DFT results

Q: What does PBEsol give for polar orthorhombic (Pca21) ZrO₂ with Ca on 6.25% of the cation sites and compensating vacancies on 3.12% of the O sites ((001) film, εxx = εyy = +2%, single SQS cell (Zr₃₀Ca₂O₆₂)) (remark: not checked against measurements; the polar phase is strongly distorted)?
A: The a is 5.310 angstrom, the b is 5.180 angstrom and the lattice constant c is 5.063 angstrom.

Task: estimate the ωB97M-V//ωB97X-D3(BJ) result for gaseous SnCpCl2 (name: dichloro(cyclopentadienyl)tin) (remark: not checked against measurements).
Answer: EA (adiabatic) 3.76 eV

Q: What does r²SCAN+rVV10 on rev-vdW-DF2 geometries give for an ordered monolayer of the amine C12H27N (R-NH2 → RNH2*, R = dodecyl) on pristine (110) facet of Nb (2-molecule cell, 3.72 molecules/nm²) (remark: not checked against measurements)?
A: The energy of reaction per attached molecule starting from the unfunctionalised substrate and the gas (negative if downhill) is -1.99 eV and the WF of the uncoated surface is 4.66 eV.

Q: What does r²SCAN give for substitutional Sn on Ni sites at the Σ3 (111)[11̄0] STGB in CsCl-structured NiAl (areal solute density 3.52 atoms/nm²)?
A: The nearest-neighbor Sn-Ni distance (shortest) is 2.40 angstrom, the nearest-neighbor Sn-Al distance (shortest) is 2.72 angstrom, the Bader charge on the tin solute is -0.84 e and the normal expansion relative to the clean grain boundary is 0.46 angstrom.

Q: What does r²SCAN+rVV10 give for a gain peak (mostly the symmetric N-H stretch of hydrogen-bonded NH2 bonded to Al) in the infrared difference spectrum (after less before, reacting groups only, field normal to the surface, 20 cm-1 line width) of the step N-H* + N-Hf(NH2)3* → (N)2Hf(NH2)2* + NH3 (earlier: HfCl4 binds at N-H and loses Cl as HCl, then NH3 replaces the grafted group's Cl with NH2, releasing HCl (three times)) on AlN(10-10), with one NH2 on each top Al and one H on each top N (0.9 nm² cell) (remark: not checked against measurements; the product may have lower forms)?
A: The height-matched single-line IR intensity gained per simulation cell is 14 km/mol.

Task: estimate the harmonic transition-state theory on rev-vdW-DF2 result for the reaction MoCp2Cl2* + B* → MoCp2Cl* + BCl* on Mo(110) (remark: this method missed its lab check on barriers; an adsorbate's ring lies on the surface, and has nearly left its metal; the barrier may be far too high, as the path may not begin at the reactant's lowest pose).
Answer: common logarithm of the rate constant of the back reaction in s⁻¹ per site, at 300 °C and unit coverages -23.5

Task: estimate the r²SCAN result for a C–vacancy defect pair (C_Si–V_Si) in 4H-SiC (4H polytype, charge -2, Cs symmetry, local vibrational mode: the highest of 4 found about its light atoms, mostly of atoms other than the defect's C, in a phonon gap) (remark: its lab check passed, but had no case like this; the ground state's spin is unsure; further local modes may be missing).
Answer: Δω_harm (¹²C→¹³C at defect C) -0.8 cm-1

Q: What does r²SCAN+rVV10//rev-vdW-DF2 give for TiF₄(g) + (4/3) NH₃(g) = TiN(s) + (1/6) N₂(g) + 4 HF(g) (remark: this method missed its lab check, putting depositions too far uphill)?
A: The reaction energy (electronic) is 3.20 eV, the ΔG at 200 °C with each gas at 1 bar is 2.05 eV, the ΔG at 300 °C with each gas at 1 bar is 1.84 eV and the ΔG at 400 °C with each gas at 1 bar is 1.62 eV.

Q: What does ωB97X-D3(BJ) give for the gas-phase reaction of Rh(CH₂CHCH₂)(CO)₂ with H₂S giving the oxidative-addition product RhH(CH₂CHCH₂)(SH)(CO)₂ (remark: a species has a lower, rearranged form; the path may end in a higher isomer of the product)?
A: The ΔS_rxn at 298 K and 1 bar is -154.2 J/(mol K) and the zero-point energy correction to the reaction enthalpy is 10.4 kJ mol⁻¹.

Q: What does HSE06 on r²SCAN geometries give for arsenic-doped Si₃Ge (P-4m2) containing 3.8×10²⁰ cm⁻³ of substitutional As_Si (1.04% of that sublattice) (chemically ordered alloy, neutral supercell dopants, site coordinated by 2 Si + 2 Ge, host r2SCAN lattice constants, mm2 site symmetry, SOC neglected) (remark: this method missed its lab check; another form is close in energy, and other methods may prefer it)?
A: The m*_opt ∥ c (undoped host, rigid bands, same n) is 0.350 m₀ and the free-carrier optical mass for light polarized perpendicular to c (rigid-band host, equal electron concentration) is 0.470 m₀.

Task: estimate the r²SCAN with a full core hole result for an O atom (neighbours Ga at 1.83 Å (which has 4 O), Ga at 1.95 Å (5 O), In at 2.07 Å (4 O); 2.74 Å from the defect) at an O vacancy (charge +2; the missing O was bonded to 1 In and 2 Ga; nearest metals Ga at 2.2 Å, Ga at 2.4 Å, Ga at 2.8 Å, Ga at 2.8 Å and In at 2.9 Å) in amorphous In-Ga mixed oxide with a molar In-to-Ga ratio of 1:5 (broadened by 1 eV, energy scale aligned to the experimental peak of ZnO) (remark: not checked against measurements; a learned potential made the glass).
Answer: σ_peak (O K-edge absorption, 1st of 5 peaks) 1.02 Mb, peak absorption cross section at the oxygen K edge (2nd peak out of 5) 1.01 Mb, O K-edge NEXAFS cross section at the 3rd of 5 maxima 0.73 Mb, O K-edge absorption cross section at the 4th of 5 peaks 0.40 Mb and O K-edge absorption cross section at the 5th of 5 peaks 0.47 Mb

Q: What does ωB97M-V/SMD//B3LYP-D4 give for Si–N bond cleavage in the silicon nitride cluster model Si(NHSiH₃)₂(NH₂)-NH₂ by HF with H₃PO₄ in aqueous solution (reactants plus 3 explicit H2O, preformed etchant complex conc. 1 M, associative mechanism) (remark: this method missed its lab check)?
A: The ΔEel(separated reactants → reactant complex) is -81.6 kJ mol⁻¹, the relative electronic energy of TS1 (Si–F bond forming, separated reactants = 0) is -81.1 kJ mol⁻¹, the electronic energy ΔE of the addition intermediate referenced to the free reactants is -167.6 kJ mol⁻¹, the electronic energy of TS2 (Si-N bond cleavage) relative to the separated reactants is -109.8 kJ mol⁻¹ and the electronic energy of the post-reaction complex with respect to the separated reactants is -161.8 kJ mol⁻¹.

Task: estimate the HSE06 on r²SCAN geometries result for Si on B's site at the As core of the 30° Shockley partial in BAs (F-43m) (Burgers vector 1/6⟨112⟩, line along ⟨110⟩, glide plane (111), core structure: glide set, with its core atoms paired along the line, one defect per 13.5 Å of line) (remark: not checked against measurements; includes the potential of a charged line, which depends on the cell).
Answer: +1/-1 charge-state transition energy at the dislocation core, referenced to the bulk valence band edge 0.72 eV

Q: What does RPBE on r²SCAN geometries give for vacancy-mediated migration of Ca in Si2 Ti1 (Cmcm, #63) (Si-site substitution plus Si vacancy, a < c < b cell convention) (remark: not checked against measurements)?
A: The Eb(solute–vacancy), with Eb > 0 for attraction is 1.36 eV.

Task: estimate the ωB97M-V//r²SCAN+rVV10 result for the reaction Zn(CH3)2(g) → ZnCH3* + CH3* (dissociative adsorption; ZnCH3 goes to the As atom and CH3 to the Ga atom) at two bonded surface atoms (bare Ga and bare As) on clean GaAs(111)A-2×2 (1.66 nm² cell) (remark: r2SCAN+rVV10 missed its lab check on barriers; a lower path may exist).
Answer: activation energy from the adsorbed state 0.27 eV, ETS relative to separated reactants -0.26 eV, reverse reaction barrier 1.34 eV and max(Ej − Ei) over all states i and later states j of the reaction path 0.27 eV

Task: estimate the r²SCAN result for a Ga atom (bonded to 4 O; to 5 O without the defect; 2.30 Å from the defect) at an O vacancy (charge 0; the missing O was bonded to 2 Ga and 2 Zn; nearest metals Zn at 1.5 Å, Ga at 1.5 Å, Zn at 2.3 Å, Ga at 2.3 Å and Ga at 3.5 Å) in amorphous mixed oxide of indium, gallium and zinc in the atomic proportions 1:3:2 (remark: such values missed their lab check; a learned potential made the glass).
Answer: C_Q(⁷¹Ga) 21.3 MHz and η (EFG) 0.27